First-principles data

* In2O3 (Ia-3) with Se on 6.25% of the In sites (1.9×10²¹ cm⁻³), periodic array of neutral dopants, site beside 6 O, at the undoped r2SCAN lattice, site symmetry 1, no spin-orbit coupling: TASK on r²SCAN geometries (remark: the same calculation in HSE06 missed its lab check; another form is close in energy, and other methods may prefer it) computed change in the band gap on doping (between the host-like band edges) 0.230 eV
* InAlP$_{2}$ (P-4m2) containing 1.4×10²¹ Cd atoms/cm³ in place of 12.5% of the Al atoms, atomically ordered alloy, neutral dopants on a regular lattice, r2SCAN cell of the dopant-free crystal, SOC off: DFT (r2SCAN) (remark: the same calculation in HSE06 missed its lab check) computed change in the band gap on doping (between the host-like band edges) -0.009 eV
* P-4m2 InAlP$_{2}$ doped with 6.8×10^20 cm^-3 Se on P sites (3.12% substitution), atomically ordered alloy, neutral dopants on a regular lattice, r2SCAN cell of the dopant-free crystal, SOC off: HSE06 on r²SCAN geometries (remark: this method missed its lab check) computed change in the band gap on doping (between the host-like band edges) -0.023 eV
* heavily doped β-Ga$_{2}$O$_{3}$ (C2/m) in which Se occupies 1.11% of the O positions (N_Se = 6.3×10²⁰ cm⁻³), neutral dopant array, 3 Ga nearest neighbours (1 tetrahedral), unrelaxed cell (undoped r2SCAN lattice), SOC off: DFT (r2SCAN) (remark: the same calculation in HSE06 missed its lab check; other states lie between the host-like edges) computed change in the band gap on doping (between the host-like band edges) 0.110 eV
* Ge-substituted AlP (F-43m, 1.56% Ge occupancy on the Al site, 3.8×10²⁰ cm⁻³), neutral dopants arranged periodically, fixed undoped r2SCAN cell, without spin-orbit interaction: LAK on r²SCAN geometries (remark: the same calculation in HSE06 missed its lab check; dopant states pin the Fermi level, so the carrier count is an estimate) computed change in the band gap on doping (between the host-like band edges) -0.006 eV
* GaAs (F-43m) with Zr on 3.12% of the Ga sites (6.9×10²⁰ cm⁻³), periodic array of neutral dopants, at the undoped r2SCAN lattice, no spin-orbit coupling: LAK on r²SCAN geometries (remark: not checked against measurements) computed change in the band gap on doping (between the host-like band edges) 0.128 eV
* InAlP2 (P-4m2) with C on 3.12% of the P sites (6.8×10²⁰ cm⁻³), ordered alloy, periodic array of neutral dopants, at the undoped r2SCAN lattice, no spin-orbit coupling: LAK on r²SCAN geometries (remark: the same calculation in HSE06 missed its lab check) computed change in the band gap on doping (between the host-like band edges) -0.010 eV
* Re-doped 2H-WSe$_{2}$ (P63/mmc) with 2% of W sites substituted (3.2×10²⁰ cm⁻³), bulk, supercell with neutral dopants, fixed undoped r2SCAN+rVV10 lattice, Wyckoff site symmetry mm2, spin-orbit coupling omitted: r²SCAN on r²SCAN+rVV10 geometries (remark: not checked against measurements; another form is close in energy, and other methods may prefer it; other states lie between the host-like edges) computed change in the band gap on doping (between the host-like band edges) 0.012 eV
* InN (P63mc) with O on 6.25% of the N sites (2.0×10²¹ cm⁻³), periodic array of neutral dopants, at the undoped r2SCAN lattice, no spin-orbit coupling: LAK on r²SCAN geometries (remark: the same calculation in HSE06 missed its lab check) computed change in the band gap on doping (between the host-like band edges) -0.189 eV
* P63mc phase of AlN incorporating 1.3×10²¹ In atoms per cm³ in place of 2.78% of its Al atoms, neutral dopants arranged periodically, fixed undoped r2SCAN cell, without spin-orbit interaction: DFT (r2SCAN) (remark: the same calculation in HSE06 missed its lab check) computed change in the band gap on doping (between the host-like band edges) -0.234 eV
* AlN in the P63mc structure containing 6.7×10²⁰ sulfur impurities per cubic centimeter on 1.39% of the nitrogen lattice positions, periodic array of neutral dopants, undoped r2SCAN lattice, site symmetry m, no SOC: TASK on r²SCAN geometries (remark: not checked against measurements; other states lie between the host-like edges) computed change in the band gap on doping (between the host-like band edges) 0.035 eV
* Se-substituted AlAs (F-43m, 1.56% Se occupancy on the As site, 3.4×10²⁰ cm⁻³), neutral dopants arranged periodically, fixed undoped r2SCAN cell, without spin-orbit interaction: HSE06 on r²SCAN geometries (remark: this method missed its lab check) computed change in the band gap on doping (between the host-like band edges) -0.020 eV
* heavily Cl-doped α-Ga$_{2}$O$_{3}$ (R-3c), [Cl] = 6.5×10²⁰ cm⁻³ (1.04% of O sites), neutral dopants arranged periodically, fixed undoped r2SCAN cell, without spin-orbit interaction: DFT (r2SCAN) (remark: the same calculation in HSE06 missed its lab check) computed change in the band gap on doping (between the host-like band edges) 0.014 eV
* Zn$_{2}$SnO$_{4}$ (P$_{4122}$):W_Sn 12.5%, 1.5×10²¹ cm⁻³, neutral dopants arranged periodically, fixed undoped r2SCAN cell, without spin-orbit interaction: LAK on r²SCAN geometries (remark: the same calculation in HSE06 missed its lab check; dopant states pin the Fermi level, so the carrier count is an estimate) computed change in the band gap on doping (between the host-like band edges) 0.122 eV
* β-Ga$_{2}$O$_{3}$ (space group C2/m) doped with 3.2×10²¹ cm⁻³ Mn (8.33% substitution on the Ga sublattice), neutral impurity under periodic boundary conditions, site surrounded by 6 O, site-symmetry group m (C$_{s}$), cell held at the undoped r2SCAN lattice, without spin-orbit coupling: TASK on r²SCAN geometries (remark: not checked against measurements; another form is close in energy, and other methods may prefer it; other states lie between the host-like edges) computed change in the band gap on doping (between the host-like band edges) 0.199 eV
* P63mc phase of GaN incorporating 2.7×10²¹ Bi atoms per cm³ in place of 6.25% of its N atoms, neutral dopants arranged periodically, fixed undoped r2SCAN cell, without spin-orbit interaction: DFT (r2SCAN) (remark: the same calculation in HSE06 missed its lab check; the doped cell is a semimetal) computed change in the band gap on doping (between the host-like band edges) 0.085 eV